Simulation summary

BeZnPo2 (I-42d)
functional: DFT-r2SCAN
high-frequency dielectric constant ε∞ (r2SCAN): 9.71

NaBa2BiSe (P63/mmc)
functional: DFT-r2SCAN
high-frequency dielectric constant ε∞ (r2SCAN): 7.39

MgIn2SnN4 (Pmn21, #31)
functional: DFT-r2SCAN
high-frequency dielectric constant ε∞ (r2SCAN): 6.61

Cu3PSe2S2 (Pmn21, #31)
functional: DFT-r2SCAN
high-frequency dielectric constant ε∞ (r2SCAN): 9.94